Computed values

crystal	symmetry	system	functional	result
Ga4PAs3	Pm	-	PET-OMAD-S (machine-learned potential)	volume 22.0 Å³ per atom
tungsten(IV) sulfide (WS<sub>2</sub>)	-	2D slab, biaxially strained in plane by +1.6%	WC	electron affinity 4.10 eV
CdGeBi<sub>2</sub>	P-4m2, no. 115	-	PBE	formation energy 0.15 eV per atom
HfSi5C6	P3m1	-	PBEsol	theoretical smallest direct gap 1.260 eV